{"compound": "O-precovered Ru(0001) (0.25 ML, hcp sites, 2×2)", "system": "O atom (bonded to N) of intact adsorbed NO, coverage 0.99 per nm²", "method": "RPBE ΔSCF on r2SCAN+rVV10 geometries", "remark": "not checked against measurements", "work-function-corrected O 1s binding energy shift vs. O with 2 bonded H neighbours in H2O vapour (Φ of the adsorbate-free surface added) [eV]": -2.66}
{"compound": "a Si dangling bond (backed by three Si) near the interface of Al2O3 on Si(001)", "system": "0.9 Å into the Si from interface 1, the upper (001) face of Si against Al2O3, total charge 0, reaction: Si-H → H in one of that atom's back bonds", "method": "RPBE + transition-state theory with a kT/h prefactor", "remark": "one path at one site in one model; the same calculation in HSE06 missed its lab check", "log10 of the ZPE-corrected forward rate constant in s⁻¹ at 125 °C": -6.5, "log10 of the ZPE-corrected forward rate constant in s⁻¹ at 400 °C": 1.7, "log10 k_−1 (k_−1 in s⁻¹, reverse step, ZPE-corrected) at 125 °C": 5.2, "log10 k_−1 (k_−1 in s⁻¹, reverse step, ZPE-corrected) at 400 °C": 8.6}
{"compound": "fluorine incorporated at one Si lattice site 4.5 Å beneath the CoSi2(111) surface (Si-terminated)", "system": "F relaxes off the site", "method": "BEEF-vdW on rescaled rev-vdW-DF2 geometries", "remark": "the same calculation in rev-vdW-DF2 missed its lab check on pure metals; the thin clean slab is slightly more stable with its upper planes slid", "substitutional formation energy E_f (μ_F from gaseous HF minus 1/2 H2, μ_Si from bulk solid Si) [eV]": 2.69, "energy change on moving the impurity to this site from an equivalent site 6.1 Å below the surface [eV]": -0.09}
{"compound": "dissociative electron ionisation of an isolated ZrH3Cl molecule giving neutral ZrH2Cl, H⁺ and 2 outgoing electrons", "method": "B2GP-PLYP-D3(BJ)//ωB97X-D3(BJ)", "remark": "not checked against measurements; a structure keeps a stray imaginary mode", "0 K thermochemical threshold energy [eV]": 16.54}
{"compound": "dissociation of adsorbed SiH4 into adsorbed SiH3 and H on Co/Si-terminated CoSi(100) with 20.5 preadsorbed Co atoms per nm²", "system": "1.17 nm² cell", "method": "rev-vdW-DF2", "remark": "this method missed its lab check on clean surfaces' barriers; an adsorbed state may be short-lived; the barrier may be too low, as DFT didn't follow the whole path", "reverse barrier referenced to the products adsorbed separately [eV]": 1.07}
{"compound": "pre-reaction complex of the gas-phase reaction WF6 + Si(NH2)4 → W(NH2)F5 + SiF(NH2)3", "system": "singlet; second reactant: a molecular model of an amino group; surface modeled: silicon nitride", "method": "ωB97X-D3(BJ)", "length of the W–F bond that is cleaved in the reaction [Å]": 1.88, "Mayer bond order (MBO) of the W–F bond cleaved during the reaction": 0.95, "length of the Si–N bond that is cleaved in the reaction [Å]": 1.82, "Mayer bond order (MBO) of the Si–N bond cleaved during the reaction": 0.87, "distance between the W and N atoms that become bonded in the reaction [Å]": 2.25, "tungsten-nitrogen bond order from Mayer analysis for the bond that the reaction forms": 0.59}
{"compound": "non-crystalline Si3N4 functionalized with NH2 at 4.3 groups/nm² and NH at 4.3 groups/nm²", "system": "N atom (bonded to 2 H and N; donating an H bond to N) of intact adsorbed N2H4, coverage 0.86 per nm²", "method": "r2SCAN ΔSCF on r2SCAN+rVV10 geometries", "remark": "its lab check passed, but had no case like this; one small patch, and a learned potential made the glass; the surface is metastable, as it has a lower form", "N 1s core ionization energy (relative to the vacuum level of the surface with no adsorbate, calibrated using one experimental peak) [eV]": 404.48, "ΔBE(N 1s) vs. the substrate peak [eV]": 3.46, "ΔBE_initial(N 1s) vs. substrate peak [eV]": 2.25, "final-state component of the N 1s CLS (referenced to the substrate line) [eV]": 1.21}
{"compound": "the reactant complex of the gas-phase reaction Hf(N(CH3)2)3Cp + SiH3OH → Hf(N(CH3)2)3(OSiH3) + CpH", "system": "singlet; second reactant: a molecular model of a lone silanol, in its smallest model; surface modeled: silica", "method": "ωB97M-V//ωB97X-D3(BJ)", "remark": "not checked against measurements", "enthalpy at 298 K with respect to the infinitely separated reactants [kJ mol⁻¹]": -59.2}
{"compound": "amorphous In3GaZn2O8 capped with amorphous Al2O3", "system": "model's 3 O atoms bonded to two In and one Ga in the amorphous In3GaZn2O8 in a stack", "method": "PBEsol on HSE06 geometries", "remark": "atoms' shifts narrowly missed their lab check; one small model of the interface", "average initial-state O 1s core-level shift relative to the mean binding energy inside the amorphous In3GaZn2O8 [eV]": -0.31, "min. initial-state O 1s CLS (vs. a-In3GaZn2O8 interior average) [eV]": -0.58, "highest initial-state O 1s binding energy shift with respect to the average inside the a-In3GaZn2O8 [eV]": 0.06}
{"compound": "HO2⁻-induced Ge–O scission in Ge(OH)3-OGe(OH)3 (a cluster mimicking GeO2) in aqueous medium via a pathway that preserves the reagent's O–O bond", "system": "3 further explicit waters, etchant at 1 mol/L, associative path", "method": "r2SCAN-D4/SMD//B3LYP-D4", "remark": "this method missed its lab check", "ΔG of the reactant complex vs. separated reactants (25 °C) [kJ mol⁻¹]": -29.5, "first transition-state free energy with respect to infinitely separated reactants (germanium–oxygen bond formation and hydrogen transfer, 25 °C) [kJ mol⁻¹]": -16.9, "Gibbs free energy of the intermediate (adduct) relative to the separated reactants at 25 °C [kJ mol⁻¹]": -39.0, "G_rel(TS2) at 25 °C (Ge–O bond rupture, isolated reactants = 0) [kJ mol⁻¹]": -1.1, "relative Gibbs energy of the post-reaction complex (25 °C, separated reactants as zero) [kJ mol⁻¹]": -36.3}
{"compound": "α-SnO", "system": "cobalt substituting for tin, with the pure elements as reservoirs", "method": "rev-vdW-DF2 with HSE06 band edges", "remark": "an unsure finite-size correction; not checked against measurements", "defect formation energy at mid-gap [eV]": 2.00, "favored charge state for the Fermi level at the gap center [e]": 0.00}
{"compound": "In-site-doped InAs (F-43m) with 5.6×10²⁰ Si atoms per cm³ (3.12% of that sublattice)", "system": "periodic array of neutral dopants, at the undoped r2SCAN+rVV10 lattice, no spin-orbit coupling", "method": "TASK on r2SCAN geometries", "remark": "not checked against measurements; the sampled k-points may miss some valleys", "E_F − E_CBM of the pure host at equal electron concentration with a homogeneous compensating background charge [eV]": 1.258}
{"compound": "low-density amorphous InGaZnO4 (4.75 g/cm³)", "system": "In atom (bonded to 5 O; 2.81 Å from the defect) at interstitial H (charge -1; as a hydroxyl; nearest metals Zn at 2.4 Å, Zn at 2.4 Å, Zn at 2.5 Å, Zn at 2.5 Å and Ga at 2.6 Å)", "method": "HSE06 on r2SCAN geometries", "remark": "such values missed their lab check, which had only other elements; a learned potential made the glass; it may ionize in a larger cell; metals trap two of the electrons, and in HSE06 such forms are almost never as stable as charge +1; the sign means little, as η is near 1", "quadrupole coupling constant C_Q of ¹¹⁵In [MHz]": -143}
{"compound": "vtms adsorbed on Cu(111)", "system": "vtms: vinyltrimethylsilane, SiC5H12", "method": "rev-vdW-DF2", "zero-point energy change on adsorption (ΔZPE) [eV]": -0.01, "Bader net charge Q_ads [e]": -0.09, "adsorption-induced work function change at a coverage of one adsorbate per 0.9 nm² [eV]": -0.89, "ω_max of the adsorbate (harmonic) [cm^-1]": 3045}
{"compound": "180-degree domain wall lying in (010) in ferroelectric Pca21 ZrO2", "system": "with the tetragonal pattern kept and the polar layers in register", "method": "PBEsol", "remark": "not checked against measurements", "change in polarization across the wall, with oxygen crossing the cation plane [μC/cm²]": 132.6}
{"compound": "SiH3(NiPr2) adsorbed on α-cristobalite SiO2(101) with 4.9 Si-CH3 per nm²", "system": "coverage 0.61 per nm², intact", "method": "ωB97M-V//r2SCAN+rVV10", "remark": "not checked against measurements", "adsorption energy E_ads (negative = exothermic) [eV]": -0.50}
{"compound": "CoAl", "space_group": "#221", "system": "freestanding 2.99 nm thick membrane with (110) surface orientation, made, 15 atomic layers, 300 K, current along [1-10]", "method": "r2SCAN on rescaled PBEsol geometries", "remark": "not checked against measurements", "width-normalized ballistic conductance [G₀/nm]": 12.8, "Sharvin conductance per unit cross section G_Sh/A [×10¹⁵ S/m²]": 0.332, "ballistic conductance per unit area relative to bulk": 0.875, "CRTA conductivity divided by the bulk value at identical τ": 0.720}
{"compound": "B4-type GaN with 25% of its cation sites occupied by Sc, columnar dopant ordering along the c axis", "system": "stress-free, Ga36Sc12N48 cell, single domain", "method": "r2SCAN+rVV10", "remark": "not checked against measurements", "C11 [GPa]": 303, "C12 [GPa]": 143, "C13 [GPa]": 118, "C33 [GPa]": 286, "C44 [GPa]": 81}
{"compound": "non-crystalline In–Ga–Zn oxide with [In]:[Ga]:[Zn] = 1:1:2", "system": "O atom (bonded to 1 In and 2 Zn; 2.99 Å from the defect) at interstitial H (charge +1; as a hydroxyl; nearest metals Zn at 2.2 Å, Zn at 2.5 Å, In at 2.6 Å, In at 2.8 Å and In at 2.8 Å)", "method": "LAK on r2SCAN geometries", "remark": "such values missed their lab check; a learned potential made the glass", "oxygen-17 quadrupolar coupling C_Q [MHz]": 5.52}
{"compound": "one Pd atom on free-standing pristine monolayer 1H-WSe2", "method": "HSE06+rVV10 on r2SCAN+rVV10 geometries", "remark": "the same calculation in r2SCAN+rVV10 missed its lab check", "depth of the deepest binding site below the free-atom energy (positive if bound) [eV]": 1.88, "saddle-point energy for passing through, measured from the free-atom limit [eV]": 2.09}
{"compound": "clean Mo(110) surface", "system": "MoO2Cl2 adsorbed on a full inhibitor layer of trimethoxy(phenyl)silane (bound by SiPh(OMe)3 → SiC9H13O3* + ½ H2; 1.3 per nm²), 1.54 nm² cell, gas at 10 Pa", "method": "transition-state theory on rev-vdW-DF2//r2SCAN+rVV10", "remark": "not checked against measurements; with estimated vibrations", "log10 of the equilibrium fractional coverage of the molecular (non-dissociated) precursor state at 400 °C, ignoring its reactions": 0.0}
{"compound": "gaseous InCl(OH2)", "system": "name: aquachloroindium", "method": "binary-encounter-Bethe (BEB) theory on Hartree-Fock orbitals with an ωB97M-V threshold", "remark": "not checked against measurements", "electron collisional ionisation rate coefficient in a Maxwellian plasma with kT_e = 2 eV [m³/s]": 3.9e-16, "electron collisional ionisation rate coefficient in a Maxwellian plasma with kT_e = 3 eV [m³/s]": 2.8e-15, "electron collisional ionisation rate coefficient in a Maxwellian plasma with kT_e = 5 eV [m³/s]": 1.6e-14, "electron collisional ionisation rate coefficient in a Maxwellian plasma with kT_e = 10 eV [m³/s]": 7.4e-14}
{"compound": "corundum (Al2O3)", "system": "pair made of fluorine substituting for oxygen and interstitial hydrogen, charge -2, C1 symmetry, local vibrational mode: the 2nd highest of 3, a bend or wag of H across its bonds to Al and Al", "method": "r2SCAN", "harmonic frequency [cm^-1]": 1371, "harmonic vibrational frequency (80-site supercell, single k-point) [cm^-1]": 1390, "harmonic wavenumber with deuterium substituted for the hydrogen atom of the defect [cm^-1]": 1002}
{"compound": "amorphous InZnO_x (In/Zn = 1/2)", "system": "O atom (neighbours Zn at 1.96 Å (which has 4 O), Zn at 2.04 Å (5 O), Zn at 2.06 Å (4 O), Zn at 2.09 Å (4 O), In at 2.63 Å (5 O); 3.93 Å from the defect) at an O vacancy holding one H (charge -1; as H on metal; the missing O was bonded to 4 In; nearest metals In at 1.9 Å, In at 2.2 Å, In at 2.3 Å, In at 2.7 Å and Zn at 2.9 Å)", "method": "r2SCAN", "remark": "such values missed their lab check; a learned potential made the glass; it may ionize in a larger cell; metals trap two of the electrons, and in HSE06 such forms are almost never as stable as charge +1", "oxygen-17 quadrupolar coupling C_Q [MHz]": 3.06, "quadrupolar asymmetry parameter η_Q": 0.84}
{"compound": "bare TiN(100)", "system": "reaction Ru(PhEt)(Et-chd) → Ru(PhEt)* + Et-chd* (Ru(PhEt)(Et-chd) = (1-ethyl-1,4-cyclohexadiene)(ethylbenzene)ruthenium) at a full inhibitor layer of butanal (bound by butanal → C4H7O* + ½ H2; 5.6 per nm²), 1.78 nm² cell, gas at 10 Pa", "method": "transition-state theory on rev-vdW-DF2//r2SCAN+rVV10", "remark": "not checked against measurements; from a constrained structure, not a true saddle; its electronic state is in doubt; the final products' energy is unknown; with estimated vibrations", "log10 of the site-normalised net rate (s⁻¹) at 150 °C, parallel reactions not considered": -66.2, "log10 of the site-normalised net rate (s⁻¹) at 250 °C, parallel reactions not considered": -53.8, "log10 of the site-normalised net rate (s⁻¹) at 350 °C, parallel reactions not considered": -45.4}
{"compound": "the gas-phase abstraction MoO2Cl2 + SiCl3 → MoO2Cl + SiCl4", "method": "ωB97M-V//ωB97X-D3(BJ)", "remark": "this method missed its lab check on activation energies", "activation enthalpy ΔH‡ at 298 K for the doublet pathway from isolated reactants [kJ mol⁻¹]": -9.2}
{"compound": "Al3Sc", "space_group": "Pm-3m", "system": "(211) surface, outer planes as cut: Al2/AlSc/Al2/AlSc at depths of 0.0/0.8/1.7/2.5 Å", "method": "r2SCAN+rVV10//rev-vdW-DF2", "remark": "not checked against measurements", "surface energy σ (at mid-range chemical potentials) [J/m²]": 1.72}
{"compound": "free pair of neutral chlorine and rhenium atoms", "system": "lowest electronic state found, relative to the separate atoms", "method": "scalar-relativistic CCSD(T)", "remark": "not checked against measurements", "interaction potential at an internuclear distance of 0.9 Å [eV]": 211.7}
{"compound": "hydrogen-terminated silicon (100)-(2×1) with one hydrogen atom at each end of every dimer", "system": "band of the rock of CH3 bonded to N (mixed with the rock of CH3 bonded to C; the higher in wavenumber of 2 such; 2 modes per cell) at the reacting site after the step Si-H* + Hf(NEtMe)4 → Si-Hf(NEtMe)3* + HNEtMe, 1.2 nm² cell", "method": "rev-vdW-DF2", "remark": "not checked against measurements; the product may have lower forms", "IR intensity per cell with the field normal to the surface [km/mol]": 10}
{"compound": "Sb in place of one Al atom in the top plane of the Al-terminated RuAl(100) surface", "method": "rev-vdW-DF2", "remark": "this method missed its lab check on pure metals", "energy change on replacing one aluminum atom with antimony drawn from gaseous SbH3 less 3/2 H2, the removed atom going to solid aluminum [eV]": -1.38, "energy change on moving the impurity to this site from an equivalent site 5.8 Å below the surface [eV]": -1.00}
{"compound": "bare W(110)", "system": "tetrakis(dimethylamido)hafnium adsorbed on a full inhibitor layer of methanethiol (bound by MeSH → CH3S* + ½ H2; 8.1 per nm²), less one molecule per cell,, 1.48 nm² cell, gas at 10 Pa", "method": "transition-state theory on r2SCAN+rVV10", "remark": "not checked against measurements; the reference layer relaxed to a lower form; with estimated vibrations", "log10 of the equilibrium fractional coverage of the molecular (non-dissociated) precursor state at 250 °C, ignoring its reactions": -8.2}
{"compound": "amorphous InGaO_x (In/Ga = 1/1)", "system": "Ga atom (with a share of the trapped electrons; neighbours O at 1.86, 1.90 and 1.99 Å; nearest metal In at 2.55 Å; 1.61 Å from the defect) at an O vacancy (charge 0; the missing O was bonded to 1 In and 2 Ga; nearest metals Ga at 1.6 Å, In at 2.2 Å, Ga at 3.1 Å, Ga at 3.7 Å and In at 3.8 Å)", "method": "r2SCAN", "remark": "such values missed their lab check; a learned potential made the glass", "⁷¹Ga quadrupolar coupling constant C_Q [MHz]": -23.9, "quadrupolar asymmetry parameter η_Q": 0.56}